Simulation summary

compound	case	functional	remark	⁶⁷Zn quadrupole coupling constant (C_Q) [MHz]
melt-quenched amorphous InGaZnO4 (quench rate 270 K/ps)	Zn atom (bonded to 3 O; 2.86 Å from the defect) at interstitial H (charge -1; as H on metal; nearest metals In at 1.9 Å, In at 1.9 Å, Zn at 2.9 Å, Ga at 3.1 Å and Zn at 3.7 Å)	LAK on r2SCAN geometries	such values missed their lab check; a learned potential made the glass; usually not the lowest form at this charge	48.4